* LaSc2Ga3 (space group P4/mmm), -0.8% biaxial strain in the (001) plane: r²SCAN (remark: without LO-TO splitting) highest zone-center phonon frequency 230 cm-1